We ran r2SCAN+rVV10 on the reaction N-H* + Ta(NtBu)(NEt2)3 → N-Ta(NtBu)(NEt2)2* + HNEt2 (first ligand exchange) on β-Si$_3$N$_4$(0001) terminated with 6.0 NH$_2$ and 6.0 NH groups per nm² (1.50 nm² cell) and found that its Bader charge of reacting H (TS) is 0.46 e and its Bader charge of reacting Ta (TS) is 2.54 e.

When the reaction O-H* + HfCp(OMe)3 → O-Hf(C5H5)(OMe)2* + MeOH (HfCp(OMe)3 = (cyclopentadienyl)trimethoxohafnium) at a full inhibitor layer of bis(dimethylamino)dimethylsilane (bound by SiMe2(NMe2)2 + H* → SiC4H12N* + C2H7N; 2.1 per nm²), less one molecule per cell, on amorphous SiO2 with 4.1 OH per nm² (1.45 nm² cell) is calculated with r2SCAN+rVV10 (remark: one patch of a glass that a learned potential made; the reference layer relaxed to a lower form; the slab has a lower form), the q$_{Bader}$ of the reacting H atom at the transition state is 0.65 e and the q$_{Bader}$ of the reacting Hf atom at the transition state is 2.53 e.

When the reaction O-H* + HfCp(NMe2)3 → O-Hf(C5H5)(NMe2)2* + HNMe2 (HfCp(NMe2)3 = (cyclopentadienyl)tris(dimethylamido)hafnium) at a full inhibitor layer of (dimethylamino)trimethylsilane (bound by SiMe3(NMe2) + H* → SiC3H9* + C2H7N; 2.5 per nm²), less one molecule per cell, on amorphous HfO$_2$ with 6.7 OH per 100 Å² of surface (1.19 nm² cell) is calculated with r2SCAN+rVV10 (remark: one patch of a glass that a learned potential made), the q$_{Bader}$ of the reacting H atom at the transition state is 0.56 e, the q$_{Bader}$ of the reacting Hf atom at the transition state is 2.35 e and the q$_{Bader}$ of the reacting N atom at the transition state is -1.24 e.